First-principles data

ωB97M(2) with measured sublimation enthalpies and rev-vdW-DF2's formation energy of the solid gives the reaction Co(tmeda)Cl2(g) + 8 SiH2Cl2(g) → CoSi2(s) + tmeda(g) + 6 SiHCl3(g) + 5 H2(g) (tmeda: tetramethylethylenediamine) (remark: the same calculation in ωB97M-V missed its lab check) a reaction enthalpy at 298 K of -2.03 eV.
ωB97M(2) with measured sublimation enthalpies predicts that the reaction Ru(C2H5)Cp(CO)2(g) → Ru(s) + 3/2 C2H4(g) + 2 C2H2(g) + 2 CO(g) (remark: the same calculation in ωB97M-V missed its lab check) has a reaction enthalpy at 298 K of 6.06 eV.
CCSD(T) with measured sublimation enthalpies predicts that the reaction Rh(C2H4)2(acac)(g) + 7 HCOOH(g) → Rh(s) + 16 CO(g) + 29/2 H2(g) (acac: acetylacetonate) has a reaction enthalpy at 298 K of 11.37 eV.
ωB97M(2) with measured sublimation enthalpies and rev-vdW-DF2's formation energy of the solid gives the reaction Ti(CH3)2Cp2(g) + 3 Al(CH3)3(g) + 13/2 H2(g) → Al3Ti(s) + 2 CpH(g) + 11 CH4(g) (remark: the same calculation in ωB97M-V missed its lab check) a reaction enthalpy at 298 K of -6.16 eV.
ωB97M(2) with measured sublimation enthalpies and rev-vdW-DF2's formation energy of the solid predicts that the reaction NbF5(g) + 2 SiCl4(g) + 13/2 H2(g) → NbSi2(s) + 8 HCl(g) + 5 HF(g) (remark: the same calculation in ωB97M-V missed its lab check) has a reaction enthalpy at 298 K of 8.25 eV.
ωB97M-V with measured sublimation enthalpies and rev-vdW-DF2's formation energy of the solid predicts that the reaction 13 Al(CH3CH(CH2)CH3)3(g) + 9/2 [Cu(Me-amd)]2(g) → Cu9Al4(s) + 9 Al(CH3CH(CH2)CH3)2(Me-amd)(g) + 21 CH3C(CH2)CH3(g) + 21/2 H2(g) (Me-amd: N,N'-dimethylacetamidinate) (remark: this method missed its lab check) has a reaction enthalpy at 298 K of -6.81 eV.
ωB97M-V with measured sublimation enthalpies gives the reaction Mo(N(CH3)2)4(g) + 4 H2(g) → Mo(s) + 2 N2(g) + 8 CH4(g) (remark: this method missed its lab check) a reaction enthalpy at 298 K of -7.60 eV.
ωB97M-V with measured sublimation enthalpies and rev-vdW-DF2's formation energy of the solid predicts that the reaction Rh(acac)3(g) + Al(C2H5)3(g) → RhAl(s) + 3 CH3CHO(g) + 6 C2H4(g) + 3 CO(g) (acac: acetylacetonate) (remark: this method missed its lab check) has a reaction enthalpy at 298 K of 4.45 eV.
ωB97M(2) with measured sublimation enthalpies and rev-vdW-DF2's formation energy of the solid predicts that the reaction 3 Ir(Me-amd)(CO)2(g) + 5 SiH3N(CH3)2(g) → Ir3Si5(s) + 3 CH3CHNCH3(g) + 5 CH3NCH2(g) + 3 HCN(g) + 6 CO(g) + 23/2 H2(g) (Me-amd: N,N'-dimethylacetamidinate) (remark: the same calculation in ωB97M-V missed its lab check) has a reaction enthalpy at 298 K of 9.43 eV.
CCSD(T) with measured sublimation enthalpies gives the reaction Ir(C2H4)2Cp(g) + 49/2 O3(g) → Ir(s) + 9 CO2(g) + 49/2 O2(g) + 13/2 H2O(g) a reaction enthalpy at 298 K of -91.90 eV.
ωB97M(2) with measured sublimation enthalpies and rev-vdW-DF2's formation energy of the solid predicts that the reaction Ti(CH3CH(CH3)O)4(g) + 2 Al(N(CH3)2)3(g) → TiAl2(s) + 4 CH3CHCH2(g) + 2 CH3NCH2(g) + 4 HCN(g) + 4 CO(g) + 13 H2(g) (remark: the same calculation in ωB97M-V missed its lab check) has a reaction enthalpy at 298 K of 21.28 eV.
ωB97M-V with measured sublimation enthalpies and rev-vdW-DF2's formation energy of the solid predicts that the reaction Al(CH3CH(CH2)CH3)3(g) + IrH(PF3)4(g) → IrAl(s) + 3 CH3C(CH2)CH3(g) + 4 PF3(g) + 2 H2(g) (remark: this method missed its lab check) has a reaction enthalpy at 298 K of 2.62 eV.
ωB97M-V with measured sublimation enthalpies and rev-vdW-DF2's formation energy of the solid gives the net reaction Mo(C₆H₆)₂(g) + Si₂H₆(g) = MoSi₂(s) + 2C₆H₆(g) + 3H₂(g) (remark: this method missed its lab check) a reaction enthalpy at 298 K of -4.07 eV.
ωB97M(2) with measured sublimation enthalpies and rev-vdW-DF2's formation energy of the solid predicts that the reaction 12 Al(CH3)2Cl(g) + ScI3(g) → Al3Sc(s) + 6 Al(CH3)Cl2(g) + 3 AlI(g) + 18 CH3(g) (remark: the same calculation in ωB97M-V missed its lab check) has a reaction enthalpy at 298 K of 36.23 eV.
CCSD(T) with measured sublimation enthalpies and rev-vdW-DF2's formation energy of the solid predicts that the deposition of TiSi₂(s) from Ti(CH₃)Cl₃(g) and 2 SiH₃CH₃(g), releasing 3 CH₄(g) and 3 HCl(g) has a reaction enthalpy at 298 K of -0.06 eV.
ωB97M-V with measured sublimation enthalpies and rev-vdW-DF2's formation energy of the solid predicts that the reaction 3 Al(CH3CH(CH2)CH3)3(g) + Ir(CH2CHCH2)(CO)3(g) → IrAl3(s) + 9 CH3C(CH2)CH3(g) + 3/2 C2H2(g) + 3 CO(g) + 11/2 H2(g) (remark: this method missed its lab check) has a reaction enthalpy at 298 K of 7.74 eV.
ωB97M-V with measured sublimation enthalpies and rev-vdW-DF2's formation energy of the solid gives the reaction 2 Co(EtCp)2(g) + 1/2 Si2Cl6(g) → Co2Si(s) + 23/6 cyclo[C(CHCH3)CHCHCHCH](g) + 7/12 C2H4(g) + 3 HCl(g) (remark: this method missed its lab check) a reaction enthalpy at 298 K of 4.04 eV.
CCSD(T) with measured sublimation enthalpies and rev-vdW-DF2's formation energy of the solid predicts that the reaction [AlH(CH3)2]3(g) + RuO4(g) → RuAl(s) + 2 Al(CH3)3(g) + 5/4 O2(g) + 3/2 H2O(g) has a reaction enthalpy at 298 K of -1.66 eV.
ωB97M(2) with measured sublimation enthalpies and rev-vdW-DF2's formation energy of the solid gives the reaction Ni(acac)2(g) + 2 SiH4(g) → NiSi2(s) + 2 CH3C(O)CHCCH2(g) + 3 H2(g) + 2 H2O(g) (acac: acetylacetonate) (remark: the same calculation in ωB97M-V missed its lab check) a reaction enthalpy at 298 K of 2.26 eV.
ωB97M(2) with measured sublimation enthalpies and rev-vdW-DF2's formation energy of the solid predicts that the reaction WO2Cl2(g) + 5 SiH2I2(g) → WSi2(s) + SiCl2(g) + 2 SiO(g) + 10 HI(g) (remark: the same calculation in ωB97M-V missed its lab check) has a reaction enthalpy at 298 K of 8.39 eV.
ωB97M(2) with measured sublimation enthalpies predicts that the reaction Co(CO)3(NO)(g) → Co(s) + 3 CO(g) + NO(g) (remark: the same calculation in ωB97M-V missed its lab check) has a reaction enthalpy at 298 K of 4.28 eV.
ωB97M-V with measured sublimation enthalpies and rev-vdW-DF2's formation energy of the solid predicts that the reaction 11 Al(CH3CH(CH2)CH3)3(g) + 2 Rh(C2H4)2Cp(g) → Rh2Al9(s) + 2 AlCp(g) + 33 CH3C(CH2)CH3(g) + 4 C2H4(g) + 33/2 H2(g) (remark: this method missed its lab check) has a reaction enthalpy at 298 K of 18.14 eV.
ωB97M(2) with measured sublimation enthalpies and rev-vdW-DF2's formation energy of the solid gives the reaction 2 Co(acac)2(g) + 9 Al(CH3)3(g) → Co2Al9(s) + 5/6 CH3CHCH2(g) + 21/2 C2H4(g) + 8 CO(g) + 31/2 CH4(g) (acac: acetylacetonate) (remark: the same calculation in ωB97M-V missed its lab check) a reaction enthalpy at 298 K of 3.07 eV.
ωB97M(2) with measured sublimation enthalpies and rev-vdW-DF2's formation energy of the solid predicts that the reaction Ni(iPr-dad)2(g) + SiH4(g) → NiSi(s) + 10/3 CH3CHCH2(g) + 2 CH3CN(g) + 2 HCN(g) + 4 H2(g) (iPr-dad: 1,4-diisopropyl-1,4-diazabutadiene) (remark: the same calculation in ωB97M-V missed its lab check) has a reaction enthalpy at 298 K of 3.96 eV.